Computed values

Within r2SCAN meta-GGA, Co2Ta9S6 [P-62m, No. 189] is found to have a mean imaginary dielectric constant ε₂ due to interband transitions at wavelengths of 800 to 2500 nm of 22. Sr2Rh5Si4 [Fmmm, No. 69] was studied in r2SCAN meta-GGA, where its mean imaginary dielectric constant ε₂ due to interband transitions at wavelengths of 800 to 2500 nm equals 23. Au2PdAl [P4/mmm, No. 123] was studied in r2SCAN meta-GGA, where its mean imaginary dielectric constant ε₂ due to interband transitions at wavelengths of 800 to 2500 nm equals 18. Within r2SCAN meta-GGA, Ca3Ni2Zn2P4 [P-3m1, No. 164] is found to have a mean imaginary dielectric constant ε₂ due to interband transitions at wavelengths of 800 to 2500 nm of 6.8.